- ZnGa4ON4 [R3m]: HSE06 hybrid DFT computed lowest direct bandgap 2.58 eV, computed band gap including spin-orbit coupling 2.57 eV
- tetragonal Ca4Nd2Pb2CO [#123], (110) surface plane: r2SCAN meta-GGA electron work function 2.07 eV
- tetragonal Cu5V2O8 [#81]: r2SCAN+U magnetic moment per atom 0.07 μB per atom
- hexagonal SrHg4Cd [#174], (22-41) surface plane: r2SCAN meta-GGA surface energy 0.47 J m⁻²
- PrAu3Tl2 [P63/mmc]: GGA-PBEsol (remark: 4f moments left out) magnetic moment per atom 0.00 μB per atom
- Zn2InPS2 [Cmc21]: r2SCAN+rVV10 magnetic moment per atom 0.00 μB per atom
- orthorhombic Zn2SiS2 [#44]: r2SCAN meta-GGA crystal density 3.75 g/cc, energy above the lowest-energy combination of other phases 42 meV/atom, cohesive energy 3.45 eV per atom
- tetragonal ZrNb2WO4(AsO4)4 [#79]: r2SCAN+rVV10 volume per atom 12.3 Å³/atom
- tetragonal Cu2MgGeTe4 [#121], temperature: 300, mass of: Mg, mass: 112.4: Boltzmann equation in PET-MAD, on a structure that the potential relaxed and DFT didn't, with Mg's mass set to 112.4 average κ_L at 300 K (MLIP, BTE, one element's mass modified) 5.95 W/m·K, maximum directional κ_lat at T = 300 K from the phonon BTE with an ML potential and an artificial mass for one element 6.17 W/m·K, smallest principal value of the MLIP-based BTE lattice thermal conductivity tensor at 300 K with the mass of one element artificially altered 5.50 W/m·K, MLIP-BTE phonon thermal conductivity anisotropy factor (highest/lowest direction) at 300 K with one element's atomic mass modified 1.12, mean lattice thermal conductivity κ_l at 300 K from Boltzmann transport using an ML potential, with all elements monoisotopic and one assigned a different mass 6.09 W/m·K, average phonon linewidth-to-frequency ratio at 300 K from the Boltzmann transport equation using a machine-learned potential with the mass of one element altered 1.28 %
- Ni4Be2GeSi [P4/mmm]: r2SCAN meta-GGA ΔE_f -0.40 eV per atom
- tetragonal HgAl2SnAs4 [#121]: HSE06 hybrid DFT computed lowest direct bandgap 0.96 eV, computed band gap including spin-orbit coupling 0.84 eV, crystal density 5.50 g/cc, energy above the lowest-energy combination of other phases 18 meV/atom
- Li2Si2O5 [Imm2], (010) surface: r2SCAN meta-GGA surface energy 0.57 J m⁻²
- rhombohedral CaMgTe2 [#166], (10-14) surface plane: r2SCAN+rVV10 E_vac − E_VBM 4.98 eV
- Li2Fe4B5 [Fmmm]: GGA-PBEsol shear modulus 91 GPa, elastic modulus (E) 236 GPa
- cubic Sc3BSb [#221], spin-orbit: if heavy: Eliashberg theory (on r2SCAN's linear response, with PBEsol's spin-orbit correction) r2SCAN superconducting transition temperature from isotropic Eliashberg theory including any spin-orbit correction 0.0 K, r2SCAN superconducting critical temperature from the anisotropic Eliashberg equations with any spin–orbit coupling (SOC) correction applied 0.0 K, electron-phonon mass enhancement parameter λ 0.26, ω_ln 22.1 meV, Sommerfeld coefficient γ (r2SCAN, SOC-corrected where applicable) 7.80 mJ/(mol K²), r2SCAN λ⟨ω²⟩ with spin-orbit correction where applied 209 meV²
- cubic MnCoNi6 [#225]: r2SCAN meta-GGA volume per atom 10.9 Å³/atom
- monoclinic Rb2Se2O7 [#15]: r2SCAN meta-GGA magnetic moment per atom 0.00 μB per atom
- monoclinic Sc2Ti2O7 [#8]: r2SCAN meta-GGA computed lowest direct bandgap 3.26 eV
- TcAlSi [P4/nmm]: HSEsol volume per atom 13.1 Å³/atom
- trigonal TmGeO [#164], (10-12) surface plane: r2SCAN meta-GGA electron work function 3.80 eV
- triclinic copper titanate [#2], gap: G0W0, wavelength: 193, period: 100, width: 30, height: 150: Meep, on r2SCAN+U with the gap of VASP's G0W0 from r2SCAN wire-grid extinction ratio (ER) at λ = 193 nm 27.9 dB, pass-axis transmittance of the wire grid at 193 nm 31 %
- orthorhombic TiCo6Be2Ga3 [#71]: r2SCAN meta-GGA largest atomic magnetic moment 0.76 μ_B, magnetisation μ_0M 0.00 T, absolute spin polarisation at the Fermi level 0.00 %, E(lowest non-FM order) − E(FM) -8 meV per magnetic atom
- orthorhombic BaIn2Te4 [#66], (021) surface plane: r2SCAN+rVV10 (remark: may be polar) surface energy 0.46 J m⁻²
- T1-pentamolybdenum trisilicide: phonons alone in r2SCAN, at 300 K mean free path of conduction electrons at 300 K with the r2SCAN meta-GGA 4.0 nm